Calculated properties

[ωB97M-V//ωB97X-D3(BJ)] gaseous Hf(MeCp)(NMe2), name: (dimethylamido)(methylcyclopentadienyl)hafnium (remark: a ground state's spin is unsure; spin-contaminated): change in cation energy upon geometry optimization from the neutral structure (cation rearranges) = -0.59 eV, anion relaxation energy (E_relaxed − E_neutral geometry) = -0.02 eV
[transition-state theory on HSE06-D3(BJ)//r2SCAN+rVV10] OH-terminated amorphous Al2O3 (7.2 OH nm⁻²), MoOCl4 adsorbed on a full inhibitor layer of acetylacetone (enol) (bound by Hacac + OH* → C5H7O2* + H2O; 3.6 per nm²), 1.11 nm² cell (remark: not checked against measurements; one patch of a glass that a learned potential made; the adsorbed precursor is ionized, so this holds only at about one per cell; the slab has a lower form; with estimated vibrations): Arrhenius activation energy of molecular desorption at 400 °C = 0.87 eV, decadic logarithm of the molecular desorption rate constant in s⁻¹ at 250 °C = 8.1, decadic logarithm of the molecular desorption rate constant in s⁻¹ at 400 °C = 10.1, decadic logarithm of the molecular desorption rate constant in s⁻¹ at 550 °C = 11.2
[r²SCAN] Al at the coincidence interface of Cu(111) with bcc Ta(110), one solute atom per 0.78 nm², matched at 14:10 surface cells, rotated by 10.2°, Ta strained by 3.1% and -2.7% (remark: not checked against measurements; an idealized interface, with no sites tried inside the Ta; the conductor would break within itself first): segregation energy E_seg^surf for the Ta free surface exposed by fracture, measured from a substitutional bulk Cu site (< 0 if bound) = 0.68 eV
[GGA-PBEsol] ZrO2:K (Pca2₁, 6.25% cation-site substitution, 4.69% of O sites vacant for charge balance), stress-free, one quasi-random Zr30K2O61 cell (remark: not checked against measurements; a more distorted form of the stress-free polar phase is lower): cell parameter a = 5.274 Å, lattice parameter b = 5.037 Å, c-axis lattice constant = 5.129 Å